DFT results

Zn2SeTe (I-42d, No. 122) by r²SCAN+D3(BJ)+SOC -> effective mass of electrons 0.12 m_0
Cs2AgRhCl6 (P-3m1, No. 164) by DD-RSH-CAM+SOC -> calculated lowest direct band-gap energy E_dir 5.189 eV
SrNiCuZn (R3m, No. 160) by PBEsol -> softest optical mode frequency at q = 0 (negative if unstable) 68.15 cm-1
Mn2IrB2 (Cmmm, No. 65) by vdW-DF-cx -> DOS within ~0.2 eV of EF 0.807 states/eV per atom, spin polarization near EF 6.79 %, highest spin moment of any atom 2.350 Bohr magnetons
Gd2La2ON3 (Pm, No. 6) by r2SCAN -> DOS within ~0.4 eV of EF 0.200 states/eV per atom, spin polarization near EF -2.22 %, G_Hill 85.54 GPa, Young's modulus E in the Hill approximation 214.2 GPa, Γ-point frequency of the computational cell's topmost phonon branch 484.8 cm-1, highest spin moment of any atom 6.983 Bohr magnetons
MgLaAgSi2 (F222, No. 22) by LDA -> DOS within ~0.4 eV of EF 0.384 states/eV per atom
CuCdAlS3 (Cm) by PET-MAD-S 1.6 (machine-learned potential) (remark: without LO-TO splitting) -> highest Γ-point phonon frequency 456 cm-1
ZnBiAsSe (R3m, No. 160) by r2SCAN -> hole conductivity effective mass (directional harmonic mean) 0.307 m_0